First-principles data

| crystal | space group | case | functional | isotropic ¹³C hyperfine coupling constant [MHz] | axial component b of the carbon-13 hyperfine tensor (A∥ = a + 2b) [MHz] | N↑ − N↓ in the atom's Voronoi cell [electrons] | net s-electron spin within the atom's projector augmented-wave sphere [electrons] | p-orbital spin population in the atom's PAW sphere [electrons] |
|---|---|---|---|---|---|---|---|---|
| 4H-SiC | P63mc | Al on Si's site next to vanadium (V, which isn't a vacancy) on Si's site, 4H polytype, charge -1, spin 1/2, on the hexagonal site of Si and the quasi-cubic site of Si, about Cs symmetry, nucleus: C with 3 Si at 1.87 Å and 1 V at 1.97 Å, 1.97 Å from the atom with the most spin, mean of 2 alike | HSE06 hybrid DFT | -17.8 | 0.94 | -0.014 | -0.003 | -0.018 |